- low-cristobalite SiO2(101) (single-silanol coverage: 4.9 nm⁻²), band of the O-H stretch of OH bonded to Si (one mode per cell) at the reacting site after the step O-HfBr3* + H → O-HfBr2* + HBr (earlier: HfBr4 binds at O-H and loses Br as HBr), 1.6 nm² cell: rev-vdW-DF2 (remark: such values missed their lab check in r2SCAN+rVV10; the product may have lower forms) harmonic frequency 3691 cm^-1